DFT results

Formula  Space group  Case  Theory  Remark  Result
a-Ga-Zn-O (cation ratio Ga:Zn = 2:1)  -  O atom (bonded to 3 Ga; 2.53 Å from the defect) at interstitial H (charge -1; as a hydroxyl; nearest metals Ga at 2.4 Å, Ga at 2.4 Å, Ga at 2.6 Å, Ga at 2.9 Å and Ga at 3.0 Å)  r²SCAN  not checked against measurements; a learned potential made the glass; metals trap two of the electrons; includes a lasting rearrangement of the glass; without the cell's charged background, about 0.2 eV higher per unit of positive charge; with the core hole its sign may differ  O 1s XPS binding energy shift (initial-state approximation) referenced to the mean of all O sites in the defect-free film 0.34 eV; initial-state chemical shift of the O 1s XPS binding energy from the same atom's defect-free value -0.48 eV
O interstitial near SiO2 on polar-face 4H-SiC  -  4.9 Å into the 4H-SiC from interface 2, the C face, (000-1), of 4H-SiC against SiO2, bonded to 1 C + 2 Si at charge +2, bonded to 3 Si at charge -2, Fermi level at the VBM of 4H-SiC, against O2 molecules  HISS  one site in one model; not checked against measurements  formation energy, charge state +2 0.33 eV; formation energy, charge state +1 0.08 eV; formation energy, charge state 0 0.64 eV; formation energy, charge state -1 4.54 eV; formation energy, charge state -2 7.01 eV
H-terminated Si(110) (one H per surface Si atom)  -  etch step (*Si)(*SiH)2Si• + CH3F(g) → (*Si)(*SiH)2SiF + CH3(g) (the dangling bond taking F from CH3F), 1.25 nm² surface cell  HSE06-D3(BJ)//r2SCAN+rVV10 with a ωB97M-V cluster correction  r2SCAN+rVV10 missed its lab check on barriers; semilocal DFT tends to lower or remove radicals' barriers  activation energy from the adsorbed state 1.01 eV; relative TS energy (separated reactants = 0) 0.87 eV; Ea,rev (from adsorbed products) 1.93 eV; maximum energy increase from any state to any later state along the reaction path, counting desorption 1.01 eV
perovskite SrZrO3 with 1 Mg for Zr and 1 W for Zr in 8 formula units  -  lowest arrangement found, stress-free, space group P-1  PBEsol  not checked against measurements; its force constants are noisier than usual  lowest optical phonon frequency ω(Γ) for the 40-atom cell with no LO-TO correction 66 1/cm; highest zone-centre optical phonon frequency in the 40-atom cell without LO-TO splitting 818 1/cm
amorphous In-Zn oxide (In:Zn = 1:3)  -  O atom (bonded to 2 In and 2 Zn; 2.82 Å from the defect) at an O vacancy with one H 3.4 Å away (charge -1; as H on metal; the missing O was bonded to 3 In and 1 Zn; the metals nearest to the vacant site are In at 1.7 Å, Zn at 2.0 Å, Zn at 2.2 Å, Zn at 2.7 Å and Zn at 3.0 Å)  LAK on r2SCAN geometries  such values missed their lab check; a learned potential made the glass; it may ionize in a larger cell; metals trap two of the electrons, and in HSE06 such forms are almost never as stable as charge +1  NQCC C_Q for ¹⁷O 1.70 MHz
bare Ge(100), with buckled dimers (p(2×2))  -  C atom (bonded to H and 2 C) of intact adsorbed hexafluoroacetylacetone (enol), coverage 0.78 per nm²  PBEsol ΔSCF on r2SCAN+rVV10 geometries  its lab check passed, but had no case like this  EB(C 1s) (adsorbate-free surface E_vac = 0, calibrated to one experimental line) 289.31 eV
InGaAs2  -  As primary knock-on atom (PKA), CuAu-ordered zinc blende lattice, site with 2 Ga and 2 In neighbours, 144-atom simulation cell at 0 K, 10.9 eV recoil launched about 3° from [1-1-1] and 66° from the nearest bond direction, its line passing 2.3 Å from the As atom 3.7 Å in front, single trajectory  r2SCAN molecular dynamics  -  excess potential energy over the defect-free crystal at t = 7.28 fs 0.52 eV; excess potential energy over the defect-free crystal at t = 9.45 fs 0.78 eV; excess potential energy over the defect-free crystal at t = 13.89 fs 1.33 eV; excess potential energy over the defect-free crystal at t = 18.46 fs 1.81 eV; excess potential energy over the defect-free crystal at t = 27.96 fs 2.55 eV; excess potential energy over the defect-free crystal at t = 40.54 fs 3.79 eV
HfZrO4  Pc  Sr_Hf, total magnetization (μB): 0 for q = 0, 1 for q = -1  DD-r2SCAN  a lower electronic state was found; one charge is never the lowest (negative U); from an extrapolated curve; such barriers missed their lab check, and real ones can be far lower  Marcus activation energy for electron capture by the defect in charge state 0 0.16 eV
Pca2₁ Hf0.5Zr0.5O2 with 3.12% Mg on cation sites, compensated by vacancies on 1.56% of O sites  -  film orientation (001), biaxial strain +3%, one Zr16Hf15MgO63 SQS, switching path: uniform, polar ↔ spacer layer swap  r2SCAN+rVV10  -  average anion displacement relative to the cations 0.451 Å; effective charge per anion over the polarisation reversal path -1.83 e
adsorbed SiHCl3 on the Ni-terminated δ-phase Ni2Si(100) slab (lattice parameters b < a < c) with a preadsorbed Si coverage of 13.4 nm⁻²  -  surface cell area 1.05 nm²  optB88-vdW//rev-vdW-DF2  the same calculation in rev-vdW-DF2 missed its lab check on clean surfaces  adsorption energy E_ads (negative = bound) -0.58 eV
a-In-Ga-O (cation ratio In:Ga = 1:2)  -  O atom (bonded to 3 Ga; 2.16 Å from the defect) at an O vacancy (charge +2; the missing O was bonded to 1 In and 2 Ga; nearest metals Ga at 1.7 Å, Ga at 2.0 Å, In at 2.5 Å, Ga at 3.0 Å and Ga at 3.0 Å)  LAK on r2SCAN geometries  such values missed their lab check; a learned potential made the glass  NQCC C_Q for ¹⁷O 5.26 MHz
gas-phase dissociative electron attachment e⁻ + BMe3(NHMe2) → BMe2(NHMe2) + CH3⁻  -  -  PBE0-D3(BJ)//ωB97X-D3(BJ)  not checked against measurements  Eth (thermochemical, 0 K) 3.99 eV
inverse spinel Zn2SnO4  P4_122  Ir_Sn  DD-RSH-CAM  -  ZPL position for hole capture by a center of charge 0 2.44 eV; relaxation energy E_rel (hole capture, initial charge 0) 0.86 eV; average phonon energy for hole capture in charge state 0 68 meV; lower-bound Huang-Rhys factor for capture of a hole by the defect with charge 0 12.7; classical hole capture barrier (q = 0) 0.72 eV; Eem (radiative h⁺ capture, initial charge 0) 1.58 eV
cubic ZnS  -  P_Zn  DD-RSH-CAM  -  photoluminescence linewidth at room temperature for recombination of a valence-band hole with the defect in charge state 0 0.57 eV
pristine β-Si3N4(0001)  -  N atom (bonded to 2 C and Sn; N-C 1.37 to 1.46 Å, N-Sn 2.10 Å) of intact adsorbed Sn(NMe2)4, 0.67 nm⁻² coverage  r2SCAN+rVV10  the surface is metastable, as it has a lower form  vertical offset Δz from the highest non-H atom of the pre-adsorption surface 2.5 Å
single Al adatom at a close-packed step of Au(100)  -  -  r2SCAN+rVV10  -  energy at the lower step edge relative to the terrace -0.079 eV